Crystal; Space group; System; Theory; Result
wurtzite cadmium(II) selenide; -; -; HSE06 hybrid DFT; magnetic moment 0.00 μB per atom
Fe₂MoAl intermetallic; Fm3̄m, cubic; (110) surface; r2SCAN meta-GGA; specific surface energy 2.27 J/m2
strontium yttrium scandium oxide Sr₁₆YSc₁₅O₄₀; Cm, monoclinic; -; r2SCAN meta-GGA; average volume per atom 14.6 Å³/atom
L10 PdZn; P4/mmm, tetragonal; (211) surface; r2SCAN+rVV10; specific surface energy 1.90 J/m2